Formula; Symmetry; Functional; Volume [Å³/atom]
Ag₇Ni₃; No. 12; PET-OMat-S (machine-learned potential); 15.6